{"compound": "reactant adduct in the vapor-phase protolysis step TaBr5 + N2H4 → Ta(NH2NH)Br4 + HBr", "system": "singlet spin state", "method": "PW6B95-D3(BJ)//ωB97X-D3(BJ)", "remark": "not checked against measurements", "relative enthalpy ΔH at 298 K (isolated reactants taken as zero) [kJ/mol]": -119.7}
{"compound": "precursor complex for gas-phase conversion of MoOF4 and SiH3OH into MoO(OSiH3)F3 and HF", "system": "singlet; second reactant: a molecular model of a lone silanol, in its smallest model; surface modeled: silica", "method": "ωB97M-V//ωB97X-D3(BJ)", "remark": "not checked against measurements", "relative enthalpy ΔH at 298 K (isolated reactants taken as zero) [kJ/mol]": -65.0}
{"compound": "reactant adduct in the vapor-phase protolysis step TiF4 + HCOOH → Ti(HCOO)F3 + HF", "system": "singlet spin state", "method": "PW6B95-D3(BJ)//ωB97X-D3(BJ)", "remark": "not checked against measurements", "relative enthalpy ΔH at 298 K (isolated reactants taken as zero) [kJ/mol]": -57.1}
{"compound": "intermediate of the gas-phase ligand exchange Ir(acac)(CO)2 + SiH2I2 → IrI(CO)2 + SiH2IOC(CH3)(CHC(CH3)(O))", "system": "singlet, with both the old and the new bonds; acac: acetylacetonate", "method": "PBE0-D3(BJ)//ωB97X-D3(BJ)", "remark": "not checked against measurements", "relative enthalpy ΔH at 298 K (isolated reactants taken as zero) [kJ/mol]": 60.4}
{"compound": "product complex of the gas-phase reaction SiCl3(CH2CH2CH3) + Si(OH)3(Si(OH)3) → Si(OH)3(SiCl2(CH2CH2CH3)) + SiCl(OH)3", "system": "singlet; second reactant: a molecular model of an oxygen vacancy, which is an Si-Si bond; surface modeled: silica", "method": "PW6B95-D3(BJ)//ωB97X-D3(BJ)", "remark": "not checked against measurements", "relative enthalpy ΔH at 298 K (isolated reactants taken as zero) [kJ/mol]": -67.8}
{"compound": "intermediate in the gas-phase ligand-exchange reaction ZnCl2 + Al(CH3)3 → Zn(CH3)Cl + Al(CH3)2Cl", "system": "S = 0, new bonds formed and old bonds not yet broken", "method": "PW6B95-D3(BJ)//ωB97X-D3(BJ)", "remark": "not checked against measurements", "relative enthalpy ΔH at 298 K (isolated reactants taken as zero) [kJ/mol]": -96.6}
{"compound": "the reactant complex of the gas-phase abstraction Ir(acac)(CO)2 + NH2 → Ir(CH3C(O)CHC(CH2)O)(CO)2 + NH3", "system": "doublet; acac: acetylacetonate", "method": "PBE0-D3(BJ)//ωB97X-D3(BJ)", "remark": "not checked against measurements", "relative enthalpy ΔH at 298 K (isolated reactants taken as zero) [kJ/mol]": -10.7}
{"compound": "the reactant complex of the gas-phase reaction Si(CH3)3(NHSi(CH3)3) + Si(OH)(OSiH3)3 → Si(OH)(CH3)3 + Si(CH3)3(NHSi(OSiH3)3)", "system": "singlet; second reactant: a molecular model of a lone silanol; surface modeled: silica", "method": "PBE0-D3(BJ)//ωB97X-D3(BJ)", "remark": "not checked against measurements", "relative enthalpy ΔH at 298 K (isolated reactants taken as zero) [kJ/mol]": -49.2}
{"compound": "reactant complex of the gas-phase abstraction Ru(CH2CHCHCH2)(PhEt) + H → Ru(cyclo[C(CHCH3)CHCHCHCHCH])(CH2CHCHCH2) + H2", "system": "doublet; PhEt: ethylbenzene", "method": "PW6B95-D3(BJ)//ωB97X-D3(BJ)", "remark": "not checked against measurements", "relative enthalpy ΔH at 298 K (isolated reactants taken as zero) [kJ/mol]": -78.9}
{"compound": "reactant complex of the gas-phase abstraction Ru(EtCp)(dmpd) + OH → Ru(cyclo[C(CHCH3)CHCHCHCH])(dmpd) + H2O", "system": "doublet; dmpd: 2,4-dimethylpentadienyl", "method": "PBE0-D3(BJ)//ωB97X-D3(BJ)", "remark": "not checked against measurements", "relative enthalpy ΔH at 298 K (isolated reactants taken as zero) [kJ/mol]": -42.2}
{"compound": "association complex formed by IrF6 and Al(C2H5)3 in the gas phase before they exchange ligands to yield Ir(C2H5)F5 and Al(C2H5)2F", "system": "spin multiplicity 4", "method": "r2SCAN-D4//ωB97X-D3(BJ)", "remark": "not checked against measurements; strong spin-orbit coupling is left out", "relative enthalpy ΔH at 298 K (isolated reactants taken as zero) [kJ/mol]": -240.2}
{"compound": "reactant complex of the gas-phase reaction Hf(CH3O)3Cp + SiH3OH → Hf(OSiH3)(CH3O)2Cp + CH3OH", "system": "singlet; second reactant: a molecular model of a lone silanol, in its smallest model; surface modeled: silica", "method": "PBE0-D3(BJ)//ωB97X-D3(BJ)", "remark": "not checked against measurements", "relative enthalpy ΔH at 298 K (isolated reactants taken as zero) [kJ/mol]": -46.7}